[LDA on r2SCAN+rVV10 geometries] a free-standing (011) film of 8 cation layers cut from monoclinic (P21/c) HfO2, 2×1 cell, bare (remark: not checked against measurements): surface energy (mean of both faces) = 1.83 J/m², energy relative to the bulk monoclinic (P21/c) phase = 533.0 meV per cation, magnitude of the difference between its faces' vacuum levels = 0.00 eV
[rev-vdW-DF2 on r2SCAN+rVV10 geometries] isolated lead atom on a free-standing hexagonal BN monolayer with a quadruple vacancy, formed by removing one N atom and the three atoms bonded to it (remark: not checked against measurements; leaving the opening costs more): barrier to pass through the sheet from where it lands = 0.12 eV
[optB88-vdW//rev-vdW-DF2] splitting of CF2C(O)CC(CF3)O* into co-products CF3C(O)CCO* and CF2* on the (211) face of iridium (remark: the same calculation in rev-vdW-DF2 missed its lab check): activation barrier from the adsorbed reactant = 0.65 eV
[binary-encounter-Bethe (BEB) theory on Hartree-Fock orbitals with an ωB97M-V threshold] gaseous CF3CH=CHF, name: (E)-1,3,3,3-tetrafluoropropene (remark: not checked against measurements): electron-impact ionization rate coefficient (Maxwellian electrons, kT = 2 eV) = 5.5e-17 m³/s, electron-impact ionization rate coefficient (Maxwellian electrons, kT = 3 eV) = 5.6e-16 m³/s, electron-impact ionization rate coefficient (Maxwellian electrons, kT = 5 eV) = 4.8e-15 m³/s, electron-impact ionization rate coefficient (Maxwellian electrons, kT = 10 eV) = 3.5e-14 m³/s
[HISS] O-site N dopant in a-Ga2O3, Fermi level at E_c, μ referenced to ½E[N2] and ½E[O2] (remark: a learned potential made the glass; not checked against measurements, and a related check on crystals missed; a single hole may be bound too weakly): standard deviation over sites of the formation energy (charge 0) = 0.24 eV
[LAK on r2SCAN geometries] amorphous In-Ga-Zn oxide (In:Ga:Zn = 5:1:3), O atom (bonded to 3 In at 1.99 to 2.11 Å), defect-free, quenched sample 4 (remark: such values missed their lab check; a learned potential made the glass): quadrupole coupling C_Q of ¹⁷O = -3.67 MHz
[r2SCAN on HSE06 geometries] diamond cubic Si, Fe_i–B_Si pair, charge 0, spin 3/2, about C3v symmetry, nucleus: Si with 4 Si at 2.36 to 2.47 Å and 1 Fe at 2.41 Å, 2.41 Å from the atom with the most spin, mean of 3 alike: net spin on the atom (in its Voronoi cell) = 0.077 electrons
[HSE] wurtzite ZnO with Ca on 41.7% of the cation sites, stress-free, one quasi-random Zn28Ca20O48 cell, single domain (remark: the same calculation in r2SCAN+rVV10 missed its lab check): piezoelectric constant d33,f of a clamped film (along c) = 20.60 pm/V
[r2SCAN with semicore states] InGaZnO4 quenched into the amorphous state at 3 K ps⁻¹, In atom (bonded to 6 O at 2.04 to 2.40 Å), melt-quench model no. 1, without defects (remark: such values missed their lab check, which had only other elements; a learned potential made the glass; the sign means little, as η is near 1): quadrupole coupling C_Q of ¹¹⁵In = -230 MHz
[r2SCAN+rVV10] one Ta atom on free-standing monolayer h-BN with a six-atom hole (one ring) whose 6 rim atoms each carry one H, at its most stable site (remark: a lower state that displaces an atom of the sheet isn't counted): shortest Ta-N distance = 2.28 Å
[HSE] nitrogen dangling bond backed by two silicon atoms in the vicinity of the interface between a nitrided SiO2 film and (001)-oriented silicon, z = 2.0 Å into amorphous SiO2, with z = 0 at interface 2 (remark: one site in one model): net spin moment (charge state -1) = 0.00 μB, length of the N atom's shortest bond, to Si (charge state -1) = 1.624 Å, intrinsic atomic orbital (IAO) charge of the N atom (charge state -1) = -1.23 e
[r2SCAN ΔSCF on r2SCAN+rVV10 geometries] clean Mo(110), C atom (in C2H6Al; bonded to 3 H and Al, and to Mo of the surface) of reacted AlMe2Cl (split into C2H6Al (on Mo) and Cl (on Mo)), adsorbed at a surface density of 0.89 × 10¹⁴ per cm² (remark: not checked against measurements; other products may be lower): core-level C 1s binding-energy shift (relative to C bonded to 3 H and Al in gaseous AlMe2Cl, after adding the adsorbate-free surface's work function) = -1.89 eV, initial-state part of the C 1s shift (relative to C bonded to 3 H and Al in gaseous AlMe2Cl, after adding the adsorbate-free surface's work function) = 1.15 eV, final-state (screening) part of the C 1s shift (relative to C bonded to 3 H and Al in gaseous AlMe2Cl, after adding the adsorbate-free surface's work function) = -3.04 eV